Calculated properties

Formula, Case, Functional, Remark, net areal density of Mo atoms added per cycle at 300 °C [atoms/nm²], net areal density of Si atoms added per cycle at 300 °C [atoms/nm²]
thermal MoSi2 ALD on Si-terminated hexagonal MoSi2(10-11) using a MoF6/SiH3N(CH3)2 pulse sequence, "doses: 10 Pa for 2 s then 100 Pa for 10 s, with 5 s purges", a mean-field microkinetic model on r²SCAN+rVV10//rev-vdW-DF2 (worse than guessing on published processes), "this model missed its lab check; saturation is unsure, as dense layers rebuild the surface; no growth of MoSi2, with solid Si3N4 favoured; that may be false, as this functional puts deposition too far uphill; a gap in growth may be false, as a full layer can jam in the model", 0.00, -0.016